{"compound": "HfSn3S7Se", "system": "ultrathin sheet", "method": "HSE03", "ionization energy [eV]": 7.05}
{"compound": "PbPS3", "system": "sheet, on the lattice of SnPS3", "method": "SCAN", "ionization energy [eV]": 6.37}
{"compound": "In4Te2SeS", "system": "ultrathin sheet, -1.5% uniaxial strain along a shortest lattice vector", "method": "LDA", "remark": "doubtful", "ionization energy [eV]": 5.40}
{"compound": "Mo2S3Se", "system": "sheet", "method": "HSE06@PBE", "remark": "doubtful", "ionization energy [eV]": 5.66}
{"compound": "In2Ga2Se3Te", "system": "sheet, +3% biaxial strain in its plane", "method": "GGA-PBEsol", "remark": "doubtful", "ionization energy [eV]": 5.55}
{"compound": "ordered Mo0.5W0.5Se2", "system": "ultrathin sheet", "method": "LDA", "ionization energy [eV]": 5.46}
{"compound": "HfSe2", "system": "sheet, +1% biaxial strain in its plane", "method": "GGA-PBEsol", "ionization energy [eV]": 5.56}
{"compound": "InTe", "system": "ultrathin sheet", "method": "PBE+D4", "ionization energy [eV]": 5.37}
{"compound": "HfPtS2Se2", "system": "ultrathin sheet, +0.8% biaxial strain in its plane", "method": "PBE0@PBE", "remark": "doubtful", "ionization energy [eV]": 6.68}
{"compound": "In2BiSbSe3Te3", "system": "sheet", "method": "LDA", "remark": "doubtful", "ionization energy [eV]": 5.79}
{"compound": "BiInSb4Te9", "system": "ultrathin sheet, -1.6% biaxial strain in its plane", "method": "GGA-PBEsol", "remark": "doubtful: the k-points may have missed a band edge, or a crossing of bands", "ionization energy [eV]": 4.93}
{"compound": "In3GaSe3S", "system": "sheet, -1.5% biaxial strain in its plane", "method": "GGA-PBEsol", "remark": "doubtful", "ionization energy [eV]": 5.87}
{"compound": "GeSnCl4", "system": "sheet, on the lattice of CdSnCl4", "method": "GGA-PBEsol", "ionization energy [eV]": 6.95}
{"compound": "WAsBr", "system": "ultrathin sheet, +2% biaxial strain in its plane", "method": "GGA-PBEsol", "remark": "doubtful", "ionization energy [eV]": 5.91}
{"compound": "ZrSe2", "system": "ultrathin sheet, +1.2% uniaxial strain along a shortest lattice vector", "method": "GGA-PBE", "ionization energy [eV]": 5.63}
{"compound": "TiNBr", "system": "ultrathin sheet", "method": "GGA-PBE", "ionization energy [eV]": 6.31}
{"compound": "GeSb2Se4", "system": "sheet, -0.8% biaxial strain in its plane", "method": "HSE06@PBE", "remark": "doubtful", "ionization energy [eV]": 5.03}
{"compound": "CrGeTe3", "system": "ultrathin sheet, +2.4% biaxial strain in its plane", "method": "GGA-PBE", "ionization energy [eV]": 5.14}
{"compound": "ordered Ge0.25Sn0.75O", "system": "ultrathin sheet", "method": "r²SCAN+D3(BJ)", "remark": "doubtful", "ionization energy [eV]": 5.54}
{"compound": "BiSb3S6", "system": "ultrathin sheet", "method": "LDA", "remark": "doubtful: the cells may differ in a second way, such as a distortion that only some of them made, so their differences needn't come from the stated change", "ionization energy [eV]": 5.34}
{"compound": "HfZrN2Br2", "system": "ultrathin sheet, +6% uniaxial strain in its plane, at right angles to a shortest lattice vector", "method": "GGA-PBEsol", "ionization energy [eV]": 6.31}
{"compound": "WS2", "system": "ultrathin sheet", "method": "rev-vdW-DF2", "ionization energy [eV]": 5.89}
{"compound": "BiSbTe3", "system": "sheet, +6% biaxial strain in its plane", "method": "LDA", "ionization energy [eV]": 5.63}
{"compound": "Hf2TiS5Se", "system": "ultrathin sheet", "method": "SCAN", "ionization energy [eV]": 6.25}